{"formula": "TiTa2WN4", "sg": "P3m1, No. 156", "case": "Pb dopant on a Ta site (site 1 of 2), substituted fraction x = 1/8", "xc": "PBEsol", "substitution energy [eV]": 6.85}
{"formula": "VTe2H", "sg": "R3m, No. 160", "case": "two-dimensional (2D) nanosheet, 1-layer slab", "xc": "rVV10", "formation energy [eV/atom]": -0.11}
{"formula": "Ru2Co", "sg": "P-6m2, No. 187", "case": "(11-20)-oriented surface, slab thickness = 4.0 Å", "xc": "PBEsol+DMFT", "largest lasting moment of a d shell in the paramagnet [μB]": 1.277, "largest instantaneous moment of a d shell [μB]": 1.797, "mass enhancement of the quasiparticles": 2.559}
{"formula": "silver tetracyanoborate", "sg": "P-43m, No. 215", "case": "Ti dopant on an Ag site, substituted fraction x = 1/4", "xc": "r²SCAN", "net spin moment of the cell [μB]": 3}
{"formula": "Ca6VS4O4", "sg": "I4/mmm, No. 139", "xc": "BLYP", "density of states within about 0.4 eV of the Fermi level [states/eV per atom]": 0.192, "spin polarisation near the Fermi level [%]": 99.85, "largest spin moment on one atom [μB]": 0.991}
{"formula": "BaCaO2", "sg": "P4/mmm", "xc": "PBEsol", "bulk modulus [GPa]": 90}
{"formula": "CdI2", "sg": "R-3m", "case": "sheet, 1 layer", "xc": "HISS", "mean electron effective mass [m_e]": 0.44}
{"formula": "Ba2Se3", "sg": "P-1, No. 2", "case": "(010)-oriented surface, slab thickness = 14.7 Å", "xc": "HSE06", "calculated smallest direct gap [eV]": 2.573}
{"formula": "Sr2PtAuN", "sg": "P4/mmm, No. 123", "case": "neutral Au vacancy defect, 30-atom host supercell", "xc": "r²SCAN", "mean outward shift of the defect site's first shell of neighbours [Å]": 0.017, "largest shift of a host atom [Å]": 0.031}
{"formula": "Co2AgCu", "sg": "I4/mmm, No. 139", "xc": "vdW-DF", "remark": "doubtful: it includes the strain energy of another functional's geometry", "formation energy [eV/atom]": 0.39}
{"formula": "V3Rh2", "sg": "I4/mmm, No. 139", "xc": "PBEsol", "lowest optical phonon at the zone centre (negative if imaginary) [cm⁻¹]": 97.00}
{"formula": "La2Sc3", "sg": "R-3m", "case": "(11-20) surface, 6.8 Å film", "xc": "HSE06", "remark": "doubtful: it includes the strain energy of another functional's geometry", "surface energy [J/m2]": 1.02}
{"formula": "In5PAs3Sb", "sg": "Imm2", "xc": "PET-OMat-S (machine-learned potential)", "shear modulus (Hill average) [GPa]": 24.18, "Young's modulus (Hill average) [GPa]": 61.92, "Poisson's ratio (Hill average)": 0.281, "Vickers hardness (empirical estimate) [GPa]": 3.651, "longitudinal speed of sound in a polycrystal [km/s]": 3.898, "transverse speed of sound in a polycrystal [km/s]": 2.153}
{"formula": "ZrPdGe", "sg": "Pnma", "case": "(001) surface, 3.8 Å film", "xc": "PBEsol", "work function [eV]": 3.61}
{"formula": "Sc4PtNi3", "sg": "R-3m, No. 166", "case": "(11-20)-oriented surface, slab thickness = 4.5 Å", "xc": "r²SCAN+rVV10", "calculated band gap [eV]": 0.00}
{"formula": "Pd2Au2Ag3", "sg": "C2/m, No. 12", "case": "(110)-oriented surface, slab thickness = 7.3 Å", "xc": "PBEsol", "calculated band gap [eV]": 0.00}